DFT results

Compound; Space group; Theory; Volume [Å³/atom]
Mg2 O4 Tc1; C2/c, no. 15; DFT (r2SCAN); 11